First-principles data

Formula, Space group, System, Method, Remark, Result
2H-SnS2, P-3m1, "two-dimensional structure, layer count 1", DFT-LDA, doubtful: it includes the strain energy of another functional's geometry, ΔEf -0.46 eV atom⁻¹
Zn4SSeTe2, Cm, "(010) surface, 10.4 Å film", GGA-PBE, -, average nearest-neighbor distance 2.436 Å; z_max − z_min of the slab's atomic positions 8.992 Å; closest atom–atom distance 2.285 Å
orthorhombic CdSb(001) surface, Pbca, film 12.8 angstroms in thickness, revPBE, doubtful: it includes the strain energy of another functional's geometry, surface energy γ 0.18 J m-2
trigonal ordered Ge0.5SiSn0.5C(11-20) surface, P3m1, film 3.5 angstroms in thickness, GGA-PBEsol, -, surface energy γ 0.82 J m-2